RuNiGe₂ (P2₁), (100) facet, 9.5 Å slab; DFT (PBE); mean nearest-neighbour distance 2.432 angstrom; vertical distance between the film's topmost and bottommost nuclei 8.141 angstrom; shortest interatomic distance d_min 2.379 angstrom
Si₃Ge₃N₈ (R3̄m); PET-MAD-S 1.6 (machine-learned potential); G_VRH 215.8 GPa; VRH-averaged elastic modulus E 515.1 GPa; maximum zone-centre vibrational frequency of the computational cell 913.1 1/cm; mixing energy relative to Ge₃N₄ and Si₃N₄ in the Fd3̄m structure 62.36 meV atom⁻¹
Ti₃Pt₂NiGe₃ (I4̄m2), (100) facet, 4.1 Å slab; DFT (PBE); work function 4.41 eV
ZrTiO₄ (I4̄m2); DFT (PBE); lattice parameter along the a axis 3.919 angstrom; lattice parameter c 10.25 angstrom; ρ 4.285 g/cm^3; mean nearest-neighbour distance 1.998 angstrom; shortest interatomic distance d_min 1.985 angstrom; vs measured: ZrTiO4 (orthorhombic, Pbcn): density 5.15 g/cm³ (theoretical density from unit cell)
MgScGaSnN₄ (Pm), C atom occupying a N lattice site (next to 1 Ga, 2 Mg and 1 Sn), at a (100) biaxial strain of +3.6% (ordered structure's axes), site fraction 1/16; DFT (r2SCAN) (remark: doubtful: it includes the strain energy of another functional's geometry); ΔE_sub 3.51 eV
B3 AlSb, (110) facet, 13.1 Å slab; DFT (PBEsol); ionization potential (IP) 4.86 eV; vs measured: ionisation energy 5.22 eV (single crystal, (110) face, 2e+17 carriers per cm³, 300 K, p-type, photoemission threshold)
Si₅C (I4̄m2), (100) facet, 5.4 Å film with H-terminated surfaces; DFT (r2SCAN); electron affinity 3.75 eV
LaYAl₆ (P6̄m2); SevenNet-l3i5 (machine-learned potential); polycrystalline shear wave velocity 2.115 km s⁻¹; elastic Debye temperature θD 257.6 K
Sn₂GeSi₅ (Pm); DFT (PBEsol) (remark: doubtful: it includes the strain energy of another functional's geometry); mixing energy relative to Sn₃Si₅ and Ge₃Si₅ in the Pm structure 7.313 meV atom⁻¹
In₂O₃, thin film exposing the (0001) face, about 10 Å thick, with yttrium in place of the outermost indium; DFT (PBE); electron affinity 1.82 eV
Sr₂HfTiO₆ (I4/m), Nb atom occupying a Hf lattice site, 1 out of 4; r2SCAN+D3(BJ) (remark: doubtful: the moment doesn't fit the electron count, so bands are partly filled on this k-mesh); net magnetic moment of the simulation cell (spin only) 0.556 μ_B; highest spin moment of any atom 0.081 μ_B
cubic RbCdF₃, neutral F monovacancy, 40 atoms/cell; hybrid DFT (HSE06); theoretical largest gap near EF 3.438 eV; theoretical energy gap between occupied and unoccupied states 0.731 eV; highest spin moment of any atom 0.097 μ_B